DFT results

| Crystal | Symmetry | Theory | net spin moment [μ_B/atom] | measured |
|---|---|---|---|---|
| LuFeO3 | P63cm | r2SCAN+U | 0.00 | LuFeO3 (orthoferrite, Pnma): saturation moment per atom 0.0108 μB (in a saturating field, weak ferromagnetic moment of canted antiferromagnet) |
| SnO₂ | P321, No. 150 | r2SCAN+rVV10 | 0.00 | - |